DD-PBE0 on HSE06 geometries predicts that a Mo dopant on a Zn site in wurtzite zinc(II) oxide (charge +2, spin 1, about C3v symmetry, nucleus: Zn with 4 O at 1.92 to 2.13 Å, 3.05 Å from the atom with the most spin, mean of 3 alike) (remark: the isotropic part lacks core polarization) has an isotropic part of the zinc-67 hyperfine coupling of 10.1 MHz and an axial hyperfine parameter b(⁶⁷Zn) (where A∥ = a + 2b) of 0.24 MHz.

r²SCAN on HSE06 geometries gives a defect pair of a Zn dopant on an Al site and a Mg dopant on an Al site in α-aluminium oxide (charge +1, spin 3/2, about C1 symmetry, nucleus: Zn with 5 O at 1.90 to 2.07 Å, part of the defect, 5.62 Å from the atom with the most spin) (remark: the isotropic part lacks core polarization) an isotropic part of the zinc-67 hyperfine coupling of -27.8 MHz and an axial hyperfine parameter b(⁶⁷Zn) (where A∥ = a + 2b) of -3.79 MHz.

HSE gives a defect pair of a Zn dopant on an Al site and a Ti dopant on an Al site in wurtzite aluminium nitride (P63mc, No. 186) (charge -1, spin 1/2, about Cs symmetry, nucleus: Zn with 4 N at 2.00 to 2.05 Å, part of the defect, 2.95 Å from the atom with the most spin) (remark: the isotropic part lacks core polarization) an isotropic part of the zinc-67 hyperfine coupling of -0.57 MHz and an axial hyperfine parameter b(⁶⁷Zn) (where A∥ = a + 2b) of -0.28 MHz.

r²SCAN on HSE06 geometries predicts that a defect pair of a Zn dopant on a Ga site and a Cd dopant on a Ga site in wurtzite gallium(III) nitride (charge -1, spin 1/2, about C1 symmetry, nucleus: Zn with 4 N at 2.00 to 2.02 Å, part of the defect, 2.01 Å from the atom with the most spin) (remark: the isotropic part lacks core polarization) has an isotropic part of the zinc-67 hyperfine coupling of -29.8 MHz and an axial hyperfine parameter b(⁶⁷Zn) (where A∥ = a + 2b) of -5.13 MHz.

PBEsol on HSE06 geometries gives a defect pair of a Zr dopant on an In site and a Zn dopant on an In site in bixbyite indium sesquioxide (charge +1, spin 1/2, on the In site with 6 O at a mean 2.19 Å and the In site with 6 O at a mean 2.19 Å, about C1 symmetry, nucleus: Zn with 5 O at 2.05 to 2.18 Å, part of the defect, 2.67 Å from the atom with the most spin) (remark: the isotropic part lacks core polarization) an isotropic part of the zinc-67 hyperfine coupling of -9.92 MHz and an axial hyperfine parameter b(⁶⁷Zn) (where A∥ = a + 2b) of 2.09 MHz.